Calculated properties

Crystal & Space group & System & Functional & Surface formation energy [J/m²] \\
\hline
AcRh6Sn4(20-21) slab & #187 & - & r2SCAN & 1.38 \\
Sc3Se3S(201) slab & #8 & - & r2SCAN & 0.54 \\
PrGaTe2(010) slab & #63 & - & r²SCAN+rVV10 & 0.49 \\
FeCo3Ge(0001) slab & #160 & - & r2SCAN & 1.90 \\
TlInS2-III(10-10) slab & - & - & r²SCAN+rVV10 & 0.49 \\
Sc2CuGa3 & Pmm2 & (100) surface & r2SCAN & 1.42 \\
V5Ge3(11-21) slab & #193 & - & r2SCAN & 1.97 \\
pyrochlore Lu2Ti2O7 & Fd-3m & (331) surface & r2SCAN & 1.29 \\